compound; system; method; remark; result
methylated amorphous SiO2 (a model of SiOCH), with 2.8 Si-CH3 and 1.4 OH per nm²; "HfCl4 adsorbed on a full inhibitor layer of (dimethylamino)trimethylsilane (bound by SiMe3(NMe2) + H* → SiC3H9* + C2H7N; 0.7 per nm²), 1.45 nm² cell, gas at 10 Pa"; transition-state theory on ωB97M-V//r2SCAN+rVV10; "not checked against measurements; one patch of a glass that a learned potential made; the slab may have a lower form; with estimated vibrations"; log10 of the equilibrium fractional coverage by the intact molecule at 250 °C, ignoring reactions -8.7
amorphous Si3N4 with 4.3 NH2 and 4.3 NH per nm²; "bis(ethylbenzene)molybdenum adsorbed on a full inhibitor layer of butanal (bound by butanal → C4H8O*; 0.9 per nm²), 1.16 nm² cell, gas at 10 Pa"; transition-state theory on HSE06-D3(BJ)//r2SCAN+rVV10; "not checked against measurements; crowded by its periodic images; one patch of a glass that a learned potential made; the slab has a lower form; with estimated vibrations"; log10 of the equilibrium fractional coverage by the intact molecule at 250 °C, ignoring reactions -3.2
a-HfO2 with a surface OH coverage of 6.7 per nm²; "MoO2Cl2 adsorbed on a full inhibitor layer of (dimethylamino)trimethylsilane (bound by SiMe3(NMe2) + H* → SiC3H9* + C2H7N; 2.5 per nm²), surface cell area 1.19 nm², p = 10 Pa"; transition-state theory on r2SCAN+rVV10; "not checked against measurements; one patch of a glass that a learned potential made; with estimated vibrations"; log10 of the equilibrium fractional coverage by the intact molecule at 400 °C, ignoring reactions -5.1
Cu (111), bare; "bis(ethylcyclopentadienyl)ruthenium adsorbed on a full inhibitor layer of ethanol (bound by EtOH → C2H5O* + ½ H2; 4.7 per nm²), less one molecule per cell,, surface cell area 1.48 nm², p = 10 Pa"; transition-state theory on rev-vdW-DF2//r2SCAN+rVV10; "not checked against measurements; with estimated vibrations"; log10 of the equilibrium fractional coverage by the intact molecule at 250 °C, ignoring reactions -9.1
W (110), bare; "trimethylaluminium adsorbed on a full inhibitor layer of acetic acid (bound by AcOH → C2H3O2* + ½ H2; 7.4 per nm²), less one molecule per cell,, surface cell area 1.48 nm², p = 10 Pa"; transition-state theory on r2SCAN+rVV10; "not checked against measurements; a better pose may have been missed; the inhibitors move aside, over an unknown barrier; with estimated vibrations"; log10 of the equilibrium fractional coverage by the intact molecule at 250 °C, ignoring reactions -10.5
Ru (0001), bare; "tetrakis(dimethylamido)titanium adsorbed on a full inhibitor layer of bis(dimethylamino)dimethylsilane (bound by SiMe2(NMe2)2 → SiC6H17N2* + ½ H2; 1.9 per nm²), less one molecule per cell,, surface cell area 1.57 nm², p = 10 Pa"; transition-state theory on rev-vdW-DF2//r2SCAN+rVV10; "not checked against measurements; it binds more strongly between the inhibitors; rates may be too high at low temperature; with estimated vibrations"; log10 of the equilibrium fractional coverage by the intact molecule at 250 °C, ignoring reactions -6.1
a-Al2O3 with a surface OH coverage of 7.2 per nm²; dichlorodimethylsilane adsorbed, surface cell area 1.11 nm², p = 10 Pa; transition-state theory on rev-vdW-DF2//r2SCAN+rVV10; "not checked against measurements; one patch of a glass that a learned potential made; the slab has a lower form"; log10 of the equilibrium fractional coverage by the intact molecule at 250 °C, ignoring reactions -6.8
Mo (110), bare; C6H6 adsorbed, surface cell area 1.12 nm², p = 10 Pa; transition-state theory on optB88-vdW//r2SCAN+rVV10; not checked against measurements; log10 of the equilibrium fractional coverage by the intact molecule at 250 °C, ignoring reactions 0.0